At the r²SCAN level, La$_5$CoAl$_2$ intermetallic [Pbam] shows a free-carrier plasma frequency of 2.07 eV, a v$_F$,rms of 2.30 ×10⁵ m/s, a ρ·λ of 28.7 ×10⁻¹⁶ Ω m², a lowest Drude plasma frequency of 1.77 eV, a Drude plasma energy (maximum over directions) of 2.25 eV and a ρλ along the most favorable axis of 25.3 ×10⁻¹⁶ Ω m².
According to r²SCAN, Ti3VSn2N2 [P3m1] has an electronic density of states N(E$_F$) with SO coupling of 0.58 per eV per atom.